First-principles data

We ran r2SCAN+rVV10 on a loss peak (mostly the O-H stretch of hydrogen-bonded OH bonded to Si) in the infrared difference spectrum (after less before, reacting groups only, field normal to the surface, 20 cm-1 line width) of the step O-H* + SiMe2(NMe2)2 → O-SiMe(NMe2)2* + CH4 on amorphous SiO2 surface model (OH coverage = 4.1 nm⁻²) (1.5 nm² supercell) (remark: not checked against measurements; one small patch, and a learned potential made the glass; the product may have lower forms) and found that its equivalent single-line IR intensity of the bleach (peak-height basis, per cell) is 12 km/mol.